Relaxed structures from a DFT study of W in place of Hf at the 180° domain wall on (100) in polar orthorhombic (Pca21) HfO2

They can include metastable forms and reference structures, such as a clean host or a free molecule. Learned potentials proposed many of the starting structures, and made any amorphous part.

The defect with the wall at one place (Hf63O128W, charge +2), relaxed in r2SCAN+rVV10:
192
Lattice="5.0433 5.0175 0 -5.0433 5.0175 0 0.0001 -0.3324 41.897" pbc="T T T"
O -1.275 3.877 0.12
O 3.768 3.877 0.12
O -3.836 6.072 0.486
O 1.207 6.072 0.486
Hf -0.186 2.423 1.145
Hf -0.186 7.441 1.145
Hf -2.671 4.751 1.471
Hf 2.373 4.751 1.471
O -1.017 5.846 2.101
O 4.026 5.846 2.101
O 1.089 3.408 2.497
O 1.09 8.425 2.497
O -1.434 3.425 2.732
O -1.434 8.443 2.733
O -3.46 5.795 3.199
O 1.583 5.795 3.199
Hf -0.188 4.802 3.753
Hf 4.855 4.802 3.753
Hf 2.344 2.436 4.084
Hf 2.344 7.454 4.084
O -0.899 1.458 4.664
O -0.899 6.476 4.664
O 1.089 3.82 5.135
O 1.09 8.838 5.134
O -1.436 3.83 5.337
O 3.607 3.83 5.338
O -3.411 6.491 5.854
O 1.633 6.49 5.854
Hf -0.175 2.475 6.364
Hf -0.175 7.492 6.365
Hf -2.693 4.805 6.697
Hf 2.35 4.805 6.697
O -0.882 5.806 7.261
O 4.161 5.806 7.26
O 1.088 3.458 7.772
O 1.088 8.475 7.771
O -1.43 3.448 7.953
O -1.43 8.466 7.954
O -3.39 5.809 8.486
O 1.653 5.809 8.486
Hf -0.174 4.836 8.971
Hf 4.869 4.837 8.971
Hf 2.345 2.496 9.31
Hf 2.346 7.514 9.309
O -0.868 1.516 9.877
O -0.868 6.534 9.878
O -3.953 3.871 10.395
O 1.09 3.872 10.397
O -1.434 3.883 10.568
O 3.61 3.881 10.57
O 1.654 6.55 11.113
O -3.39 6.551 11.113
Hf -0.172 2.515 11.58
Hf -0.172 7.533 11.58
Hf -2.697 4.846 11.918
Hf 2.347 4.845 11.92
O -0.875 0.829 12.496
O -0.877 5.849 12.499
O 1.083 3.499 13.022
O 1.082 8.518 13.017
O -1.435 3.487 13.188
O 3.61 3.489 13.196
O -3.388 5.847 13.735
O 1.653 5.846 13.733
Hf -0.178 4.88 14.189
Hf 4.867 4.88 14.192
Hf 2.34 2.541 14.535
Hf 2.335 7.558 14.527
O -0.879 1.555 15.12
O -0.874 6.568 15.132
O -3.961 3.91 15.633
O 1.085 3.918 15.644
O -1.438 3.932 15.803
O 3.606 3.921 15.828
O 1.64 1.579 16.353
O 1.643 6.593 16.357
Hf -0.183 2.56 16.794
Hf -0.177 7.57 16.812
Hf -2.71 4.885 17.131
Hf 2.335 4.887 17.15
O -0.892 0.892 17.748
O -0.913 5.918 17.787
O 1.067 8.573 18.244
O 1.059 3.543 18.272
O -1.451 3.527 18.428
O 3.589 3.571 18.488
O -3.415 5.893 18.947
O 1.619 5.9 18.958
Hf -0.179 4.913 19.431
Hf 4.861 4.961 19.42
Hf -2.732 2.579 19.738
Hf 2.306 2.567 19.77
O -1.019 1.526 20.424
O -0.855 6.683 20.402
O -4.003 3.894 20.856
O 1.12 3.958 20.872
O -1.433 3.989 21.025
O 3.662 3.878 21.184
O 1.514 1.513 21.479
O 1.341 6.58 21.561
Hf -0.185 2.609 22.081
W -0.218 7.619 22.062
Hf -2.77 4.874 22.375
Hf 2.274 4.927 22.481
O -1.174 6.315 22.909
O -1.304 1.245 23.076
O 1.098 8.401 23.322
O 1.206 3.425 23.477
O 3.772 3.648 23.629
O -1.333 3.747 23.641
O -3.627 5.824 24.026
O 1.343 5.874 24.078
Hf -2.316 2.239 24.752
Hf -2.37 7.291 24.79
Hf 0.148 4.57 25.088
Hf 0.143 9.617 25.068
O -1.475 5.699 25.605
O 3.545 5.665 25.645
O 1.426 8.256 25.995
O 1.436 3.215 26.08
O -1.086 3.253 26.27
O -1.085 8.291 26.273
O -4.091 5.637 26.704
O 0.948 5.613 26.738
Hf -2.333 4.624 27.355
Hf 2.719 4.622 27.39
Hf 0.181 2.258 27.716
Hf 0.174 7.264 27.686
O -1.633 6.31 28.182
O 3.425 6.308 28.2
O -3.606 3.645 28.656
O 1.436 3.652 28.699
O -1.08 3.65 28.88
O -1.076 8.657 28.888
O 0.903 1.278 29.377
O 0.89 6.308 29.379
Hf -2.346 2.309 29.982
Hf -2.339 7.323 29.99
Hf -4.876 4.636 30.32
Hf 0.171 4.637 30.321
O -1.644 5.622 30.79
O 3.397 5.624 30.79
O 1.43 3.268 31.323
O 1.428 8.292 31.313
O -1.094 3.281 31.503
O -1.093 8.3 31.507
O 0.871 0.624 32.011
O 0.874 5.643 32.012
Hf -2.348 4.657 32.594
Hf 2.696 4.657 32.596
Hf 0.171 2.314 32.932
Hf 0.17 7.33 32.933
O -1.654 6.359 33.412
O 3.389 6.36 33.413
O -3.618 3.702 33.938
O 1.425 3.704 33.942
O -1.093 3.693 34.126
O 3.951 3.692 34.128
O 0.881 1.343 34.633
O 0.88 6.361 34.633
Hf -2.354 2.349 35.209
Hf -2.354 7.366 35.21
Hf -4.874 4.678 35.541
Hf 0.169 4.678 35.541
O -1.638 5.679 36.042
O 3.406 5.679 36.042
O -3.614 3.322 36.558
O 1.43 3.321 36.56
O -1.096 3.333 36.764
O -1.096 8.351 36.764
O 0.894 0.678 37.231
O 0.895 5.695 37.231
Hf -2.351 4.716 37.822
Hf 2.693 4.716 37.822
Hf 0.181 2.349 38.153
Hf 0.181 7.367 38.153
O -1.589 1.358 38.697
O -1.589 6.375 38.697
O -3.617 3.727 39.165
O 1.427 3.728 39.166
O -1.096 3.744 39.401
O 3.947 3.744 39.402
O 1.012 1.305 39.794
O 1.012 6.322 39.794
Hf -2.38 2.403 40.435
Hf 2.663 2.403 40.435
Hf -4.864 4.73 40.762
Hf 0.179 4.73 40.762
O -1.213 1.082 41.409
O -1.213 6.1 41.409
O 1.268 3.276 41.779
O 1.268 8.293 41.778

The defect with the wall at one place (Hf63O128W, charge +2), relaxed in r2SCAN+rVV10:
192
Lattice="5.0433 5.0175 0 -5.0433 5.0175 0 0.0001 -0.3324 41.897" pbc="T T T"
O -1.27 3.871 0.116
O 3.773 3.871 0.116
O -3.831 6.056 0.497
O 1.212 6.056 0.497
Hf -0.2 2.392 1.14
Hf -0.2 7.41 1.14
Hf -2.68 4.71 1.475
Hf 2.363 4.71 1.475
O -1.018 5.8 2.099
O 4.025 5.8 2.099
O 1.086 3.347 2.497
O 1.086 8.365 2.497
O -1.444 3.37 2.728
O -1.444 8.388 2.728
O -3.467 5.725 3.206
O 1.577 5.726 3.206
Hf -0.191 4.727 3.752
Hf -0.191 9.745 3.752
Hf 2.342 2.364 4.084
Hf 2.342 7.381 4.084
O -0.909 1.374 4.663
O -0.909 6.391 4.663
O 1.08 3.728 5.136
O 1.08 8.745 5.136
O -1.44 3.738 5.338
O 3.603 3.737 5.338
O -3.412 6.392 5.854
O 1.632 6.392 5.854
Hf -0.183 2.364 6.365
Hf -0.183 7.382 6.365
Hf -2.702 4.699 6.697
Hf 2.341 4.699 6.697
O -0.882 5.685 7.261
O 4.161 5.685 7.261
O 1.086 3.331 7.772
O 1.086 8.348 7.771
O -1.438 3.321 7.952
O -1.438 8.339 7.953
O -3.399 5.674 8.488
O 1.645 5.674 8.488
Hf -0.178 4.69 8.971
Hf -0.178 9.708 8.971
Hf 2.342 2.357 9.31
Hf 2.343 7.374 9.31
O -0.879 1.362 9.877
O -0.879 6.379 9.877
O 1.08 3.71 10.399
O 1.08 8.727 10.397
O -1.438 3.721 10.57
O 3.606 3.72 10.572
O -3.392 6.382 11.113
O 1.652 6.381 11.113
Hf -0.18 2.335 11.581
Hf -0.18 7.353 11.58
Hf -2.706 4.672 11.92
Hf 2.339 4.671 11.921
O -0.876 5.659 12.5
O 4.17 5.656 12.497
O 1.081 3.301 13.023
O 1.08 8.321 13.017
O -1.442 3.29 13.186
O -1.44 8.309 13.195
O -3.395 5.642 13.738
O 1.646 5.642 13.736
Hf -0.181 4.664 14.189
Hf -0.179 9.682 14.192
Hf 2.338 2.332 14.536
Hf 2.333 7.351 14.527
O -0.889 1.331 15.118
O -0.884 6.344 15.131
O 1.075 3.686 15.647
O 1.072 8.696 15.637
O -1.442 3.7 15.805
O 3.601 3.689 15.828
O -3.402 6.357 16.357
O 1.643 6.355 16.359
Hf -0.191 2.309 16.794
Hf -0.185 7.319 16.814
Hf -2.715 4.641 17.136
Hf 2.329 4.646 17.151
O 4.16 5.643 17.744
O -0.906 5.651 17.786
O 1.069 8.304 18.247
O 1.063 3.27 18.272
O -1.454 3.252 18.425
O -1.454 8.313 18.479
O -3.413 5.614 18.964
O 1.619 5.618 18.968
Hf -0.181 4.609 19.429
Hf -0.183 9.687 19.417
Hf 2.302 7.323 19.746
Hf 2.308 2.299 19.767
O -1.019 1.23 20.417
O -0.825 6.379 20.397
O 1.102 3.66 20.873
O 1.018 8.626 20.866
O -1.445 3.674 21.036
O 3.641 3.535 21.176
O -3.47 6.273 21.502
O 1.437 6.333 21.586
Hf -0.209 2.25 22.091
W -0.243 7.261 22.065
Hf -2.788 4.577 22.373
Hf 2.287 4.621 22.46
O -0.899 5.768 22.877
O 4.04 5.639 23.027
O 0.979 8.163 23.326
O 1.07 3.2 23.47
O -1.422 8.173 23.617
O -1.485 3.321 23.662
O -3.528 5.572 24.036
O 1.51 5.602 24.092
Hf -0.159 9.536 24.74
Hf -0.105 4.494 24.811
Hf 2.322 2.161 25.071
Hf 2.382 7.186 25.07
O -1.311 5.836 25.625
O 3.756 5.845 25.702
O -3.789 3.615 25.997
O 1.249 3.621 26.083
O -1.242 3.373 26.296
O -1.26 8.395 26.254
O 1.301 1.152 26.613
O 1.314 6.174 26.625
Hf -2.338 4.816 27.362
Hf 2.714 4.814 27.38
Hf 0.16 2.475 27.71
Hf 0.157 7.497 27.671
O -1.515 6.43 28.226
O -1.512 1.409 28.26
O -3.611 3.839 28.641
O 1.436 3.842 28.678
O -1.082 3.818 28.897
O 3.966 3.814 28.887
O 0.959 1.435 29.336
O 0.94 6.466 29.332
Hf -2.33 2.454 29.98
Hf -2.32 7.474 29.981
Hf -4.863 4.815 30.31
Hf 0.184 4.816 30.311
O -1.616 5.79 30.809
O 3.425 5.789 30.814
O -3.606 3.431 31.294
O 1.441 3.424 31.302
O -1.077 3.434 31.506
O -1.076 8.451 31.503
O 0.901 0.777 31.995
O 0.906 5.796 31.995
Hf -2.337 4.781 32.592
Hf 2.707 4.78 32.595
Hf 0.178 2.446 32.927
Hf 0.178 7.462 32.927
O -1.632 1.458 33.416
O -1.632 6.476 33.414
O -3.607 3.813 33.931
O 1.435 3.815 33.934
O -1.087 3.804 34.128
O 3.957 3.803 34.127
O 0.891 1.445 34.625
O 0.889 6.463 34.625
Hf -2.34 2.437 35.206
Hf 2.703 2.437 35.207
Hf -4.861 4.775 35.536
Hf 0.182 4.774 35.536
O -1.628 5.764 36.043
O 3.415 5.764 36.043
O -3.605 3.401 36.553
O 1.439 3.4 36.554
O -1.081 3.41 36.761
O -1.081 8.428 36.761
O 0.911 0.75 37.227
O 0.912 5.767 37.227
Hf -2.343 4.773 37.82
Hf 2.701 4.773 37.82
Hf 0.189 2.408 38.15
Hf 0.189 7.426 38.15
O -1.577 1.412 38.688
O -1.577 6.429 38.688
O -3.602 3.766 39.166
O 1.441 3.767 39.167
O -1.088 3.789 39.399
O 3.955 3.789 39.399
O 1.018 1.335 39.793
O 1.018 6.353 39.793
Hf -2.366 2.428 40.428
Hf 2.678 2.428 40.428
Hf -4.846 4.746 40.763
Hf 0.197 4.746 40.763
O -1.212 1.082 41.396
O -1.213 6.1 41.396
O 1.269 3.266 41.779
O 1.269 8.284 41.779

The defect with the wall at one place (Hf63O128W, charge +2), relaxed in r2SCAN+rVV10:
192
Lattice="5.0433 5.0175 0 -5.0433 5.0175 0 0.0001 -0.3324 41.897" pbc="T T T"
O -1.272 3.883 0.12
O 3.772 3.883 0.12
O -3.832 6.077 0.486
O 1.211 6.077 0.486
Hf -0.184 2.427 1.143
Hf -0.184 7.445 1.143
Hf -2.669 4.755 1.47
Hf 2.374 4.754 1.47
O -1.017 5.851 2.099
O 4.026 5.851 2.099
O 1.09 3.412 2.495
O 1.09 8.429 2.495
O -1.434 3.429 2.733
O -1.434 8.447 2.733
O -3.461 5.799 3.199
O 1.582 5.799 3.199
Hf -0.189 4.806 3.753
Hf 4.855 4.806 3.753
Hf 2.343 2.44 4.084
Hf 2.343 7.457 4.084
O -0.902 1.461 4.664
O -0.902 6.479 4.664
O 1.087 3.823 5.135
O 1.086 8.84 5.134
O -1.44 3.833 5.339
O 3.604 3.833 5.339
O -3.414 6.493 5.855
O 1.629 6.493 5.855
Hf -0.179 2.477 6.365
Hf -0.179 7.495 6.365
Hf -2.698 4.807 6.698
Hf 2.346 4.807 6.698
O -0.887 5.808 7.261
O 4.156 5.808 7.261
O 1.083 3.46 7.773
O 1.083 8.478 7.773
O -1.436 3.45 7.955
O -1.436 8.468 7.956
O -3.396 5.811 8.488
O 1.647 5.811 8.488
Hf -0.181 4.838 8.973
Hf 4.863 4.839 8.973
Hf 2.339 2.498 9.312
Hf 2.339 7.515 9.312
O -0.875 1.518 9.879
O -0.875 6.535 9.879
O -3.961 3.872 10.398
O 1.082 3.873 10.399
O -1.442 3.884 10.57
O 3.601 3.883 10.572
O -3.397 6.552 11.116
O 1.646 6.551 11.116
Hf -0.181 2.516 11.582
Hf -0.181 7.533 11.582
Hf -2.706 4.846 11.921
Hf 2.338 4.845 11.923
O -0.883 0.828 12.498
O -0.885 5.849 12.501
O 1.073 3.499 13.026
O 1.072 8.518 13.021
O -1.445 3.487 13.19
O 3.599 3.488 13.197
O -3.396 5.845 13.74
O 1.645 5.846 13.738
Hf -0.188 4.879 14.192
Hf 4.856 4.879 14.194
Hf 2.33 2.541 14.539
Hf 2.325 7.56 14.531
O -0.887 1.557 15.12
O -0.882 6.569 15.134
O -3.973 3.911 15.641
O 1.072 3.917 15.649
O -1.451 3.933 15.805
O 3.593 3.922 15.823
O 1.636 1.579 16.365
O 1.636 6.594 16.364
Hf -0.196 2.557 16.796
Hf -0.19 7.57 16.814
Hf -2.72 4.882 17.141
Hf 2.326 4.886 17.15
O -0.891 0.878 17.738
O -0.916 5.911 17.789
O 1.051 3.536 18.276
O 1.056 8.567 18.256
O -1.46 3.518 18.424
O 3.581 3.556 18.47
O -3.413 5.879 18.98
O 1.626 5.887 18.976
Hf -0.19 4.894 19.429
Hf 4.844 4.949 19.418
Hf -2.747 2.581 19.753
Hf 2.301 2.576 19.769
O -0.994 1.548 20.398
O -0.808 6.683 20.405
O -4.032 3.91 20.88
O 1.098 3.96 20.872
O -1.454 3.99 21.025
O 3.635 3.855 21.14
O 1.594 1.579 21.53
O 1.462 6.657 21.607
Hf -0.203 2.592 22.087
W -0.24 7.604 22.065
Hf -2.784 4.888 22.373
Hf 2.296 4.935 22.446
O -0.842 6.082 22.879
O -0.948 0.92 22.974
O 0.98 8.49 23.345
O 1.065 3.545 23.475
O 3.622 3.497 23.572
O -1.48 3.668 23.643
O -3.425 5.865 24.092
O 1.631 5.887 24.145
Hf 4.84 4.935 24.728
Hf -0.161 4.904 24.792
Hf -2.682 2.541 25.073
Hf 2.316 2.53 25.063
O -0.95 6.582 25.541
O -0.921 1.586 25.578
O -3.951 3.923 26
O 1.085 3.929 26.076
O 3.601 3.956 26.242
O -1.423 3.94 26.304
O 1.501 1.496 26.648
O 1.498 6.524 26.658
Hf -0.14 7.646 27.341
Hf -0.131 2.611 27.391
Hf -2.695 4.945 27.688
Hf 2.338 4.945 27.699
O -1.319 1.294 28.279
O -1.31 6.319 28.261
O 1.25 8.504 28.648
O 1.258 3.483 28.678
O -1.247 3.752 28.91
O 3.797 3.756 28.883
O -3.739 5.964 29.237
O 1.305 5.956 29.246
Hf -2.337 2.304 29.98
Hf -2.328 7.326 29.973
Hf -4.886 4.64 30.296
Hf 0.159 4.634 30.309
O -1.51 5.715 30.86
O 3.534 5.714 30.863
O 1.439 3.278 31.284
O 1.434 8.302 31.274
O -1.083 3.307 31.52
O -1.08 8.325 31.508
O -4.095 5.681 31.954
O 0.952 5.682 31.958
Hf -2.327 4.677 32.588
Hf 2.719 4.673 32.589
Hf 0.185 2.309 32.919
Hf 0.184 7.328 32.917
O -1.611 6.353 33.435
O 3.433 6.351 33.438
O -3.606 3.7 33.91
O 1.438 3.702 33.914
O -1.078 3.695 34.131
O 3.966 3.695 34.128
O 0.916 1.334 34.61
O 0.912 6.353 34.61
Hf -2.339 2.355 35.205
Hf -2.338 7.373 35.206
Hf -4.863 4.687 35.532
Hf 0.18 4.687 35.532
O -1.615 5.693 36.048
O 3.429 5.693 36.048
O -3.605 3.333 36.544
O 1.438 3.332 36.545
O -1.086 3.343 36.765
O -1.086 8.36 36.764
O 0.912 0.692 37.221
O 0.913 5.709 37.221
Hf -2.341 4.725 37.819
Hf 2.703 4.725 37.819
Hf 0.189 2.355 38.148
Hf 0.189 7.372 38.147
O -1.577 1.363 38.697
O -1.577 6.38 38.697
O -3.609 3.731 39.157
O 1.434 3.732 39.158
O -1.089 3.751 39.401
O 3.954 3.75 39.401
O 1.023 1.308 39.79
O 1.022 6.325 39.79
Hf -2.373 2.41 40.432
Hf 2.67 2.41 40.432
Hf -4.858 4.737 40.758
Hf 0.185 4.737 40.759
O -1.206 1.089 41.406
O -1.207 6.106 41.406
O 1.272 3.281 41.774
O 1.272 8.298 41.774
